crystal & system & theory & remark & harmonic vibrational frequency [cm⁻¹] \\
\hline
α-cristobalite SiO2(101) with a single-silanol density of 4.9 nm⁻² & loss peak (mostly the O-H stretch of weakly hydrogen-bonded OH bonded to Si; the lower in wavenumber of 2 such) in the infrared difference spectrum (after less before, reacting groups only, field normal to the surface, 20 cm-1 line width) of the step Ru(chd)(CO)3 → Ru(chd)(CO)2* + CO (chd = 1,3-cyclohexadiene), slab model with a cell area of 1.6 nm² & r2SCAN+rVV10 & such values missed their lab check in r2SCAN+rVV10; the product may have lower forms & 3703 \\